{"compound": "cyclic CH2CH2CH2CH2CH2 adsorbed on the Rh(100) surface", "method": "rev-vdW-DF2", "adsorption zero-point energy difference, adsorbed minus free state [eV]": -0.08, "Bader charge on the adsorbate (net) [e]": 0.03, "ΔΦ upon adsorption (1 adsorbate per 1.16 nm²) [eV]": -0.62, "maximum harmonic vibrational wavenumber of the adsorbate [cm⁻¹]": 2999}
{"compound": "ZrI4/D0_23-ZrAl3(110) (Al-terminated)", "method": "rev-vdW-DF2", "adsorption zero-point energy difference, adsorbed minus free state [eV]": 0.01, "Bader charge on the adsorbate (net) [e]": -1.17, "ΔΦ upon adsorption (1 adsorbate per 1.47 nm²) [eV]": 0.08, "maximum harmonic vibrational wavenumber of the adsorbate [cm⁻¹]": 175}
{"compound": "CH3N(CH3)CH2CHNCH3 adspecies on the Al termination of Ni2Al3(10-11)", "method": "rev-vdW-DF2", "adsorption zero-point energy difference, adsorbed minus free state [eV]": 0.05, "Bader charge on the adsorbate (net) [e]": -1.58, "ΔΦ upon adsorption (1 adsorbate per 1.21 nm²) [eV]": -0.60, "maximum harmonic vibrational wavenumber of the adsorbate [cm⁻¹]": 3029}
{"compound": "SiFI3 adsorbed on Si-terminated Mo5Si3(110)", "method": "rev-vdW-DF2", "adsorption zero-point energy difference, adsorbed minus free state [eV]": 0, "Bader charge on the adsorbate (net) [e]": -0.10, "ΔΦ upon adsorption (1 adsorbate per 1.01 nm²) [eV]": -0.33, "maximum harmonic vibrational wavenumber of the adsorbate [cm⁻¹]": 833}